Q: What does DFT-PBEsol give for a neutral Sb vacancy (next to 6 Mn, 1 Ni and 3 Pt) in Mn3PtNi2Sb3 (P3m1) (36-atom cell)?
A: The average nearest-neighbor outward relaxation at the defect site is -0.032 Å and the largest host-atom relaxation distance is 0.068 Å.

Q: What does DFT-HSE06 give for the (1 1 0) facet of yttrium lutetium nitride (YLuN2) (#123) (9.5 Å slab)?
A: The electron affinity is 2.6 eV.

Q: What does DFT (LDA) give for a sheet of Ge4S2SeTe (Pm) (1 layer) (remark: doubtful: it includes the strain energy of another functional's geometry)?
A: The formation enthalpy is -0.1 eV per atom.

Q: What does DFT-PBEsol give for Zr2HfCN2 (#156)?
A: The formation enthalpy is -1.7 eV per atom.

Task: estimate the DFT-PBEsol result for ordered HfTa0.5Nb0.5N2 (#156).
Answer: DOS within ~0.4 eV of E_F 0.269 states/eV per atom

Q: What does DFT-PBEsol give for the (100) surface of MnP-type PdSi (Pnma) (5.6 Å film)?
A: The E_vac − E_F is 5.0 eV.

Measurements on undoped MnO (Fm-3m) find a band gap of 3.6 eV (298 K).
Task: estimate the DFT-HSE06 result for the neutral point defect V_O in manganese(II) oxide (MnO) (#166) (28-atom host supercell).
Answer: calculated largest eigenvalue gap in the neighborhood of the Fermi level 2.438 eV, calculated ε(lowest unoccupied) − ε(highest occupied) 2.438 eV, total spin moment per cell 0.000 Bohr magnetons and highest spin moment of any atom 4.523 Bohr magnetons

Task: estimate the DFT-PBE result for ordered Hf0.5Ti0.5S2 (#7).
Answer: average volume per atom 19 Å³/atom

Q: What does DFT-r2SCAN give for C15 Pt2Ca (#227)?
A: The DOS within ~0.4 eV of E_F is 0.565 states/eV per atom.

Q: What does DFT-PBE give for the (001) surface of scheelite-type SrMoO4 (I41/a) (6.1 Å film)?
A: The γ_surf is 0.4 J/m2.

Task: estimate the DFT-PBE result for a freestanding sheet of ordered MoTe0.25Se0.25S1.5.
Answer: mixing enthalpy ΔH_mix with respect to Mo2SeS3 and Mo2TeS3 in the same 2D structure 1.328 meV atom⁻¹

Q: What does DFT-r2SCAN give for ordered Ge0.75Si0.25O2 (#10)?
A: The Hill-averaged shear modulus G_H is 164.0 GPa, the Hill-averaged Young's modulus is 408.0 GPa, the isotropic Poisson ratio (VRH) is 0.244, the longitudinal sound speed in the polycrystalline material is 9.136 km/s, the transverse acoustic velocity v_T in polycrystalline form is 5.316 km/s and the θ_D from elastic constants is 846.7 K.